When the (100) facet of rock-salt ThP is calculated with DFT (r2SCAN), the γ_surf is 0.95 J/m^2. We ran r2SCAN+U+rVV10 on the (20-1) facet of Fe11O12 [#2] and found that its γ_surf is 1.07 J/m^2. When the (001) facet of MoTa2S6 [#8] is calculated with r2SCAN+rVV10, the γ_surf is 0.20 J/m^2. When the (20-1) facet of Y8As4S3 [#12] is calculated with r2SCAN+rVV10, the γ_surf is 0.90 J/m^2. When the (001) facet of GaZr3C [#63] is calculated with DFT (r2SCAN), the γ_surf is 2.04 J/m^2. When the (411) facet of Ga15InN16 [#229] is calculated with DFT (r2SCAN) (remark: perhaps lowered by a distortion), the γ_surf is 1.27 J/m^2. When the (105) surface of B16As8P7N [I-4] is calculated with DFT (r2SCAN) (remark: perhaps lowered by a distortion), the γ_surf is 1.79 J/m^2. When the (111) facet of A15 Nb3Ge is calculated with DFT (r2SCAN), the γ_surf is 2.03 J/m^2. We ran r2SCAN+rVV10 on the (0001) facet of InAg4Mg3 [#166] and found that its γ_surf is 1.22 J/m^2. We ran DFT (r2SCAN) on the (100) facet of antiperovskite PdCo3N and found that its γ_surf is 1.97 J/m^2. When the (0001) facet of WZnB4C16N16 [#164] is calculated with r2SCAN+rVV10, the γ_surf is 0.23 J/m^2. We ran DFT (r2SCAN) on the (001) facet of brannerite-type V2MgO6 [#12] and found that its γ_surf is 0.52 J/m^2. We ran DFT (PBEsol) on the (001) facet of Au3Yb [#59] and found that its γ_surf is 0.91 J/m^2. We ran r2SCAN+rVV10 on the (311) facet of Tc2HfPa [#225] and found that its γ_surf is 2.22 J/m^2. We ran DFT (r2SCAN) on the (001) surface of Cu3NbTe2S2 [Cmm2] and found that its γ_surf is 0.46 J/m^2. We ran DFT (r2SCAN) on the (114) facet of In4NiMg [#140] (treated as non-magnetic) and found that its γ_surf is 0.63 J/m^2. We ran DFT (r2SCAN) on the (110) surface of Nb8Re [I4/mmm] and found that its γ_surf is 2.31 J/m^2. When the (331) facet of BiAl27P26 [#216] is calculated with DFT (r2SCAN) (remark: may be polar), the γ_surf is 1.22 J/m^2. We ran DFT (r2SCAN) on the (102) surface of Ni4Nb2O9 [Pbcn] and found that its γ_surf is 1.36 J/m^2. When the (100) facet of NiBi2O6 [#136] is calculated with DFT (r2SCAN), the γ_surf is 1.03 J/m^2. When the (10-10) facet of Hf3SiC2 [#194] is calculated with DFT (r2SCAN), the γ_surf is 2.06 J/m^2. When the (001) facet of Ga3PdSm2 [#8] is calculated with DFT (r2SCAN), the γ_surf is 1.05 J/m^2. We ran DFT (r2SCAN) on the (21-30) facet of Pd5Ba [#191] and found that its γ_surf is 1.28 J/m^2. When the (105) facet of Zn4MnHf5 [#123] (treated as non-magnetic) is calculated with DFT (r2SCAN), the γ_surf is 2.04 J/m^2.